DFT results

We ran r2SCAN+rVV10 on the reaction Ru(tmm)(CO)3 → Ru(tmm)(CO)2* + CO* (Ru(tmm)(CO)3 = tricarbonyl(trimethylenemethane)ruthenium) at a full inhibitor layer of trimethylamine (bound by NMe3 → C3H8N* + ½ H2; 3.2 per nm²), less one molecule per cell, on bare Ru(0001) (1.57 nm² cell) (remark: not checked against measurements; the inhibitors move aside, over an unknown barrier) and found that its reaction energy from the separated reactants to the adsorbed products is -3.02 eV.
We ran RPBE//rev-vdW-DF2 on the reaction Mo(N(CH3)2)* + H* → Mo* + HN(CH3)2* on Mo(321) (remark: this method puts whole depositions too far uphill) and found that its reaction energy with each species adsorbed separately is 0.72 eV.